{"compound": "Ir1 O32 Sb12 Ta3", "space_group": "P1, triclinic", "method": "r²SCAN", "remark": "the magnetic order is undecided", "magnetic moment [μB/atom]": 0.0}
{"compound": "LiMnO4", "space_group": "Cmcm", "method": "r2SCAN+rVV10", "magnetic moment [μB/atom]": 0.0}
{"compound": "(CH4)3(S6)", "space_group": "R3, rhombohedral", "method": "r2SCAN+rVV10", "magnetic moment [μB/atom]": 0.0}
{"compound": "Ga2 Ir1 Ni1", "space_group": "P4/mmm, tetragonal", "method": "r²SCAN", "magnetic moment [μB/atom]": 0.0}
{"compound": "BiGaS3", "space_group": "Cm", "method": "r2SCAN+rVV10", "magnetic moment [μB/atom]": 0.0}
{"compound": "Be7 N9 O1 P3", "space_group": "Pmm2, orthorhombic", "method": "r2SCAN+rVV10", "magnetic moment [μB/atom]": 0.0}
{"compound": "Al3 Cu2 Er1", "space_group": "P6/mmm, hexagonal", "method": "r²SCAN", "remark": "4f moments left out", "magnetic moment [μB/atom]": 0.0}
{"compound": "Ge1 In1 La2 Rb1 Te2", "space_group": "P6_3/mmc, hexagonal", "method": "r2SCAN+rVV10", "magnetic moment [μB/atom]": 0.0}
{"compound": "As1 La3 S6 Sc2", "space_group": "Cmc2_1, orthorhombic", "method": "r2SCAN+rVV10", "magnetic moment [μB/atom]": 0.0}
{"compound": "Rb2 Se3 V1", "space_group": "Fmmm, orthorhombic", "method": "r2SCAN+rVV10", "magnetic moment [μB/atom]": 0.0}
{"compound": "AgSbSiO5", "space_group": "Pnna", "method": "r²SCAN", "magnetic moment [μB/atom]": 0.0}
{"compound": "As1 C3 Nb2 Zr2", "space_group": "P6_3/mmc, hexagonal", "method": "GGA-PBEsol", "magnetic moment [μB/atom]": 0.0}
{"compound": "Re1 W1", "space_group": "Cmme, orthorhombic", "method": "r²SCAN", "magnetic moment [μB/atom]": 0.0}
{"compound": "Ba1 Ce1 O4 Sr1", "space_group": "Pnma, orthorhombic", "method": "r²SCAN", "magnetic moment [μB/atom]": 0.0}
{"compound": "B3 Co1 K1 O6", "space_group": "C222_1, orthorhombic", "method": "r²SCAN", "magnetic moment [μB/atom]": 0.0}
{"compound": "RbCa2Mo2ReO12", "space_group": "C2/c", "method": "r²SCAN", "magnetic moment [μB/atom]": 0.0}
{"compound": "Ti2WOs3", "space_group": "P-3m1", "method": "r²SCAN", "magnetic moment [μB/atom]": 0.0}
{"compound": "Sc9Hf11C4N16", "space_group": "C2/m", "method": "r²SCAN", "magnetic moment [μB/atom]": 0.0}
{"compound": "Cs1 Sc12 Si2 Te12", "space_group": "P2_1/m, monoclinic", "method": "r2SCAN+rVV10", "remark": "the magnetic order is undecided", "magnetic moment [μB/atom]": 0.0}
{"compound": "Lu2 S1 Se2", "space_group": "R-3m, rhombohedral", "method": "rev-vdW-DF2", "magnetic moment [μB/atom]": 0.0}
{"compound": "Bi1 Ca4 I5", "space_group": "C2/m, monoclinic", "method": "r2SCAN+rVV10", "magnetic moment [μB/atom]": 0.0}
{"compound": "Ag13In7Ga7IO28", "space_group": "P3", "method": "HSEsol", "magnetic moment [μB/atom]": 0.0}
{"compound": "Ca3 O13 Sr2 V3", "space_group": "P-1, triclinic", "method": "r2SCAN+rVV10", "magnetic moment [μB/atom]": 0.0}
{"compound": "Ba1 Mn2 O12 Sr3 Ti2", "space_group": "Pmmm, orthorhombic", "method": "r²SCAN", "magnetic moment [μB/atom]": 0.0}
{"compound": "Hf5 Te2 Tl2", "space_group": "I4/mmm, tetragonal", "method": "r2SCAN+rVV10", "magnetic moment [μB/atom]": 0.0}
{"compound": "Li2TeO4", "space_group": "P4122", "method": "r²SCAN", "magnetic moment [μB/atom]": 0.0}
{"compound": "Ba1 Ir1 Si1", "space_group": "Cmce, orthorhombic", "method": "GGA-PBEsol", "magnetic moment [μB/atom]": 0.0}
{"compound": "enargite Cu3AsS4", "method": "HSE06+D3", "magnetic moment [μB/atom]": 0.0}
{"compound": "Mg3WN4", "space_group": "P63mc", "method": "HSE", "magnetic moment [μB/atom]": 0.0}
{"compound": "Se2 Si1", "space_group": "I4_1/a, tetragonal", "method": "r2SCAN+rVV10", "magnetic moment [μB/atom]": 0.0}
{"compound": "CaCO3·H2O", "space_group": "Cmcm, orthorhombic", "method": "r2SCAN+rVV10", "magnetic moment [μB/atom]": 0.0}
{"compound": "Co3 Ru1 Ta2", "space_group": "P6_3/mmc, hexagonal", "method": "r²SCAN", "magnetic moment [μB/atom]": 0.0}